| compound | space group | functional | magnetic moment [μB/atom] |
|---|---|---|---|
| Li2Mg(CO3)2 | R3 | r2SCAN+rVV10 | 0.00 |